Task: estimate the MS-B86bl result for YAuInAl4 in P4/mmm.
Answer: mean density of states in a window of roughly ±0.2 eV centred on EF 0.320 states/eV per atom

Q: What does DFT (PBEsol) give for SnAlSe (tin aluminum selenide) in P4/nmm?
A: The mean density of states in a window of roughly ±0.2 eV centred on EF is 0.407 states/eV per atom.

Task: estimate the r2SCAN meta-GGA result for the Pd-Au-Ni-Sn compound PdAuNiSn2 in P3m1.
Answer: mean density of states in a window of roughly ±0.2 eV centred on EF 0.375 states/eV per atom

Q: What does DFT (PBEsol) give for Ti2InN (titanium indium nitride) in R-3m?
A: The mean density of states in a window of roughly ±0.2 eV centred on EF is 0.685 states/eV per atom and the ⟨vF⟩ is 2.456 10⁵ m/s.

Q: What does HSE06 hybrid DFT give for Heusler InNi2Mg?
A: The mean density of states in a window of roughly ±0.2 eV centred on EF is 0.414 states/eV per atom and the ⟨vF⟩ is 8.374 10⁵ m/s.

Task: estimate the r2SCAN meta-GGA result for AgTi4 in I4/mmm (+3% shear strain between [100] and [001]).
Answer: mean density of states in a window of roughly ±0.2 eV centred on EF 1.208 states/eV per atom, total energy per atom referenced to zero strain 3.308 meV/atom and σ_shear 2.118 GPa

Task: estimate the r2SCAN+rVV10 result for the Mo-Pt-Cu compound Mo6PtCu in Pm-3.
Answer: mean density of states in a window of roughly ±0.2 eV centred on EF 0.771 states/eV per atom

Q: What does TPSS give for W3Ti in Ama2 (on the lattice of W3Mo) (remark: doubtful)?
A: The mean density of states in a window of roughly ±0.2 eV centred on EF is 0.909 states/eV per atom.